We ran EAM (force field) on the (0001) hexagonal Re surface [P6₃/mmc, hexagonal] (6.7-Å-thick slab) and found that its γ_surf is 2.25 J/m2.
When rock-salt NbC [Fm-3m] is calculated with r2SCAN (remark: doubtful: it includes the strain energy of another functional's geometry), the heat of formation is -0.70 eV atom⁻¹. Measurements on it find a formation enthalpy of -33.6 kcal/mol (NaCl type, 298 K).
We ran PBEsol+U on the (001) CdSb-type ZnAs surface (11.5-Å-thick slab) and found that its E_vac − E_VBM is 4.79 eV.
When a neutral Ti vacancy defect (site 1 of 2) in monoclinic Ti₃CN₂ [C2/m, monoclinic] (periodic cell with 30 atoms) is calculated with PBE, the density of states N(E) averaged over approximately E_F ± 0.4 eV is 0.271 states/eV per atom.